First-principles data

Task: estimate the DFT-r2SCAN result for InN₅Sc₂Y₂ (Immm).
Answer: volume 13.0 Å³ per atom